First-principles data

Q: What does the study of adsorption in HSE06+D4 (starting from r²SCAN's structures) give for the (110) face of triclinic Bi4O7 (bismuth oxide) (P-1, triclinic) (slab: large)?
A: The ΔE_ads of H (HSE06-D4) is -1.25 eV.

Q: What does the study of adsorption in HSE06+D4 (starting from r²SCAN's structures) give for the (0001) surface of Cu5S3 (P63/mmc)?
A: The ΔE_ads of H (HSE06-D4) is -0.30 eV.

Q: What does the study of adsorption in HSE06+D4 (starting from r²SCAN+rVV10's structures) give for the (100) surface of Rb2CuAs (Cmcm) (slab: large) (remark: at this coverage)?
A: The ΔE_ads of H (HSE06-D4) is 0.34 eV.

Task: estimate the the study of adsorption in HSE06+D4 (starting from r²SCAN's structures) result for the (01-12) face of rhombohedral RuIrF6 (ruthenium iridium fluoride) (R-3, rhombohedral) (slab: large).
Answer: ΔE_ads of H (HSE06-D4) -1.27 eV

Task: estimate the the study of adsorption in HSE06+D4 (starting from r²SCAN's structures) result for monoclinic Mo-Zn-Al compound Mo9Zn7Al20 (100) (C2/m, monoclinic).
Answer: ΔE_ads of H (HSE06-D4) -0.70 eV, ΔE_ads of N (HSE06-D4) -1.07 eV and difference in adsorption energies ΔE_ads(H) − ΔE_ads(N) from D4-corrected HSE06 0.37 eV

Q: What does the study of adsorption in HSE06+D4 (starting from r²SCAN+rVV10's structures) give for orthorhombic RbK2VSe3S (011) (Pnma, orthorhombic) (slab: large)?
A: The ΔE_ads of H (HSE06-D4) is 0.11 eV.

Q: What does the study of adsorption in HSE06+D4 (starting from r²SCAN's structures) give for trigonal Ni-Cu-Al compound NiCuAl3 (11-20) (P3m1, trigonal)?
A: The ΔE_ads of H (HSE06-D4) is -0.51 eV.

Q: What does the study of adsorption in HSE06+D4 (starting from r²SCAN+rVV10's structures) give for the (111) surface of CoGa3 (P42/mnm) (remark: on one of two sides that nearly tie)?
A: The ΔE_ads of H (HSE06-D4) is -0.62 eV.

Q: What does the study of adsorption in HSE06+D4 (starting from r²SCAN's structures) give for tetragonal Ni-Sn compound Ni2Sn (001) (P4/nmm, tetragonal)?
A: The ΔE_ads of H (HSE06-D4) is 0.09 eV, the CO adsorption energy (HSE06+D4) is -1.42 eV and the E_ads(H) − E_ads(CO) (HSE06+D4) is 1.51 eV.

Q: What does the study of adsorption in HSE06+D4 (starting from r²SCAN's structures) give for the (10-11) face of rhombohedral Sc16Hf15WN32 (scandium hafnium tungsten nitride) (R-3m, rhombohedral) (remark: on one of two sides that nearly tie)?
A: The ΔE_ads of H (HSE06-D4) is -0.51 eV.

Task: estimate the the study of adsorption in HSE06+D4 (starting from r²SCAN+rVV10's structures) result for monoclinic ZnIn2SiP4 (010) (Pc, monoclinic).
Answer: ΔE_ads of H (HSE06-D4) 0.21 eV

Task: estimate the the study of adsorption in HSE06+D4 (starting from r²SCAN's structures) result for the (11-20) face of rhombohedral NaSnN (sodium tin nitride) (R3m, rhombohedral) (slab: large).
Answer: ΔE_ads of H (HSE06-D4) -1.27 eV